Crystal & Symmetry & Functional & E_f [eV atom⁻¹] \\
\hline
intermetallic Nb2In5 & P4/mbm, No. 127 & PET-OMAD-S (machine-learned potential) & -0.09 \\